{"formula": "Sr4O3F2 (001) surface", "sg": "C2/m, no. 12", "case": "15.3 Å slab", "xc": "DFT-LDA", "CBM depth below vacuum [eV]": 1.72}
{"formula": "FrAlPo2 (100) surface", "sg": "C2/c, no. 15", "case": "11.2 Å slab", "xc": "HSE06 hybrid DFT", "CBM depth below vacuum [eV]": 2.67}